Simulation summary

At the hybrid DFT (HSE06) level, a free-standing 2D crystal of TiSnSSe<sub>3</sub> (uniaxially strained by +1% along a shortest lattice vector) shows a work function φ of 6.06 eV.